Computed values

| Formula | Space group | Case | Functional | Remark | Result |
|---|---|---|---|---|---|
| Al₅Co | P3m1, trigonal | neutral Nᵢ center, 48-atom simulation cell | GAM | - | density of states within about 0.4 eV of the Fermi level 0.473 states/eV per atom; spin polarisation near the Fermi level -26.16 %; net spin moment of the cell 6.237 μB; largest spin moment on one atom 0.975 μB |
| yttrium hexaboride (YB₆) | Pm3̄m, cubic | Gd_Y center, site fraction 1/8 | HSE06 hybrid DFT | - | density of states within about 0.4 eV of the Fermi level 0.108 states/eV per atom; spin polarisation near the Fermi level -0.52 %; net spin moment of the cell 7.043 μB; largest spin moment on one atom 7.048 μB |
| AuPd₅As | P4/mmm, tetragonal | neutral V_Au center, 28-atom simulation cell | r2SCAN+SOC | - | density of states within about 0.4 eV of the Fermi level 0.570 states/eV per atom |
| Pd₄Ge | Cmmm, orthorhombic | neutral Hᵢ center, 30-atom simulation cell | r2SCAN meta-GGA | - | density of states within about 0.4 eV of the Fermi level 0.412 states/eV per atom |
| IrBaGe₃ | I4mm, tetragonal | Pb_Ge center (4-fold site), site fraction 1/15 | SG4 | - | density of states within about 0.4 eV of the Fermi level 0.395 states/eV per atom |
| AgPt₃Sc₄ | R3̄m, rhombohedral | W_Sc center (8-fold site), site fraction 1/16 | HSE06 hybrid DFT | - | density of states within about 0.4 eV of the Fermi level 0.514 states/eV per atom |
| GeSbTe₃ | - | S_Te center (next to 1 Ge and 2 Sb) in a sheet, x_S = 8.33% | MS0 | - | density of states within about 0.4 eV of the Fermi level 0.506 states/eV per atom |
| RuV₃ | Cmcm, orthorhombic | Ta_V center (site 1 of 2), x_Ta = 4.17% | r2SCAN+SOC | - | density of states within about 0.4 eV of the Fermi level 0.658 states/eV per atom |
| Sc₄YMgSe₈ | R3m, rhombohedral | neutral V_Se center (next to 4 Sc), 28-atom simulation cell | optB88-vdW | - | density of states within about 0.4 eV of the Fermi level 0.643 states/eV per atom |
| MnPd6Bi | P4/mmm | Pt substituting for Pd (next to 2 Bi, 2 Mn and 8 Pd), 1 in 24 | HSE06 hybrid DFT | - | density of states within about 0.4 eV of the Fermi level 0.424 states/eV per atom; spin polarisation near the Fermi level -10.72 %; net spin moment of the cell 19.53 μB; largest spin moment on one atom 4.496 μB |
| Zr2Nb | P4/nmm | - | r2SCAN+SOC | - | density of states within about 0.4 eV of the Fermi level 1.373 states/eV per atom |
| LaBaTe₂ | R3m, rhombohedral | - | DFT (PBEsol) | - | density of states within about 0.4 eV of the Fermi level 0.556 states/eV per atom |
| CoEuO₃ | Pnma, orthorhombic | - | DFT (PBEsol) | - | density of states within about 0.4 eV of the Fermi level 1.524 states/eV per atom; spin polarisation near the Fermi level 75.44 %; largest spin moment on one atom 6.146 μB |
| In₂AuPd₉ | P4/mmm, tetragonal | - | LAK | - | density of states within about 0.4 eV of the Fermi level 0.730 states/eV per atom |
| Zn₇AuY₂ | P4̄m2, tetragonal | neutral V_Zn center (site 4 of 5), 30-atom simulation cell | HSE06 hybrid DFT | - | density of states within about 0.4 eV of the Fermi level 0.444 states/eV per atom |
| BiNiIn | F4̄3m, cubic | Al_Ni center, site fraction 1/8 | TM | - | density of states within about 0.4 eV of the Fermi level 0.482 states/eV per atom |
| dihafnium silicide (Hf₂Si) | I4/mcm, tetragonal | Pd_Si center, site fraction 1/8 | DFT (PBEsol) | - | density of states within about 0.4 eV of the Fermi level 0.652 states/eV per atom |
| TiNi₄Si₃ | Cmm2, orthorhombic | - | HSE06 hybrid DFT | - | density of states within about 0.4 eV of the Fermi level 0.278 states/eV per atom |
| Sn₃Ti₅ | P6₃/mcm, hexagonal | Lu_Ti center (8-fold site), site fraction 1/20 | BLYP | - | density of states within about 0.4 eV of the Fermi level 0.984 states/eV per atom |
| Ge₃Bi₂Te₆ | P1, triclinic | Sb_Ge center (site 3 of 3), site fraction 1/9 | rVV10 | doubtful | density of states within about 0.4 eV of the Fermi level 0.414 states/eV per atom |
| InTi₃ | Fm3̄m, cubic | neutral Ti_In center, 32-atom simulation cell | BEEF-vdW | doubtful | density of states within about 0.4 eV of the Fermi level 1.365 states/eV per atom; spin polarisation near the Fermi level -9.80 %; net spin moment of the cell 17.47 μB; largest spin moment on one atom 1.221 μB |
| VMo₂WSe₈ | Pmm2, orthorhombic | neutral Moᵢ center, 24-atom simulation cell | optB88-vdW | doubtful: the cells may differ in a second way, such as a distortion that only some of them made, so their differences needn't come from the stated change | density of states within about 0.4 eV of the Fermi level 0.290 states/eV per atom |
| La2Rh3ZnSi4 | P-4m2 | - | r2SCAN+rVV10 | - | density of states within about 0.4 eV of the Fermi level 0.586 states/eV per atom |
| Ba4Au3Al | Pmm2 | neutral Al vacancy, 32-atom cell | r2SCAN meta-GGA | - | density of states within about 0.4 eV of the Fermi level 0.786 states/eV per atom |